manganous oxide (P6_3/mmc, hexagonal); r2SCAN+U; max. AM spin splitting: 0.17 eV; average AM spin splitting: 0.021 eV; altermagnetic (AM) stabilisation energy ΔE = min(E_non-AM) − min(EAM): 0.2 meV per magnetic atom
copper metagermanate (Pnma, orthorhombic); r2SCAN+U; max. AM spin splitting: 0.14 eV; average AM spin splitting: 0.022 eV; altermagnetic (AM) stabilisation energy ΔE = min(E_non-AM) − min(EAM): 1.4 meV per magnetic atom
Fe4O5 (C2); r2SCAN+U; max. AM spin splitting: 0.17 eV; average AM spin splitting: 0.053 eV; altermagnetic (AM) stabilisation energy ΔE = min(E_non-AM) − min(EAM): 47.4 meV per magnetic atom
blossite (copper divanadate); r²SCAN; max. AM spin splitting: 0.12 eV; average AM spin splitting: 0.018 eV; altermagnetic (AM) stabilisation energy ΔE = min(E_non-AM) − min(EAM): 2.2 meV per magnetic atom
NiUO4 (I4_1md, tetragonal); r2SCAN+U; max. AM spin splitting: 0.40 eV; average AM spin splitting: 0.058 eV; altermagnetic (AM) stabilisation energy ΔE = min(E_non-AM) − min(EAM): 0.4 meV per magnetic atom